According to r2SCAN meta-GGA, Ru₂CuPtO₈ in Immm (under biaxial strain of -1.5% in the (100) plane) has a density of states within about 0.4 eV of the Fermi energy of 0.572 states/eV per atom, an energy relative to the unstrained structure of 4.863 meV atom⁻¹ and a half-trace of the in-plane stress tensor (compression negative) of -5.214 GPa.
According to DFT (PBEsol), ordered Ge₀.₂₅Si₀.₇₅ in P-4m2 has an atomic volume of 20.6 A^3/atom.
At the PET-OMat-S (machine-learned potential) level, Hf₃GeO₈ in Pmmm shows an average κL at 300 K of 10.21 W/m-K and an isotropic average of the lattice thermal conductivity tensor at 300 K in the absence of isotopic disorder of 10.26 W/m-K.
According to DD-RSH-CAM, K₂HSI in P2₁/m has a calculated VBM–CBM gap of 6.36 eV.
At the HSE06 hybrid DFT level, ordered W₀.₂₅Mo₀.₇₅C in Pmm2 shows a density of states within about 0.2 eV of the Fermi energy of 0.143 states/eV per atom.
According to r2SCAN meta-GGA, V4CN in C2/m has a ρ of 6.012 g cm⁻³, a mean distance to the closest neighbouring atom of 1.999 Å, a lattice parameter a of 10.19 Å, a b lattice parameter of 2.869 Å, a lattice parameter c of 4.970 Å and a cell angle beta (conventional cell) of 119.2 degrees.
According to r2SCAN meta-GGA, ScIrGa5 in P4/mmm (remark: doubtful) has a softest optical mode frequency at q = 0 (negative if unstable) of 86.43 1/cm.
At the r2SCAN meta-GGA level, KNaCdTe₂ in I-4m2 shows a ΔEf of -0.94 eV/atom.
At the HSE06 hybrid DFT level, PdNi₂Al in P4/mmm (remark: without LO-TO splitting) shows a highest-frequency Γ mode without LO–TO splitting of 291 1/cm.
According to SevenNet-0 (machine-learned potential), Ta2WO8 in Cm (+2.25% biaxial strain in the (001) plane) has a softest optical mode frequency at q = 0 (negative if unstable) of -207.9 1/cm.
According to HSE06 hybrid DFT, Rb₂TlGaSe₆ in Cm (in the unit cell of K₂TlGaSe₆) has a calculated VBM–CBM gap of 0.71 eV.
According to HSE06 hybrid DFT, CaCdCu₄O₆ in Pmm2 has an atomic volume of 12.2 A^3/atom.